Simulation summary

Crystal & Space group & Case & Theory & Result & observed \\
\hline
MnCoGe & Pnma & (001)-oriented surface, 3.5 Å film & PBEsol & surface energy 2.3 J/m2 & - \\
cubic titanium trialuminide & - & - & PET-OMAD-S (machine-learned potential) & energy of formation -0.4 eV/atom & TiAl3 (DO22, I4/mmm): formation enthalpy = -146.4 kJ/mol (298 K) \\
Ca2MnSnSe4 & P2/m & neutral Se vacancy (next to 3 Ca, 2 Mn and 1 Sn), 32-atom cell & PBEsol+DMFT & largest lasting moment of a d shell in the paramagnet 4.880 μB; largest instantaneous moment of a d shell 4.893 μB & - \\
In$_3$Se$_4$ & R$\bar{3}$m & Hf substitutional on In (HfIn) (6-fold site), 1 in 12 & rVV10 & substitution energy -1.0 eV & - \\